| Crystal | Case | Theory | Remark | Lower limit of log10 of the uptake rate on W(110) over that on Si3N4 (550 °C) | Upper limit of log10 of the uptake rate on W(110) over that on Si3N4 (550 °C) |
|---|---|---|---|---|---|
| bare W(110) versus amorphous Si3N4 with 4.3 NH2 and 4.3 NH per nm² | initial uptake of MoCl5 after the inhibitor butyl(dimethylamino)dimethylsilane (100 Pa; a full layer wherever it stays), precursor at 10 Pa | transition-state theory on rev-vdW-DF2//r²SCAN+rVV10 (no better than guessing on published processes) | this method missed its lab check on sticking probabilities; first steps on ideal surfaces, not a film's selectivity; one patch of a glass that a learned potential made; the limits are for a further step that takes 1 s or no time; the slab has a lower form; this approach missed its lab check on selectivity; uptake on Si3N4 may be too high; uptake on W(110) is rough | 0.4 | 1.4 |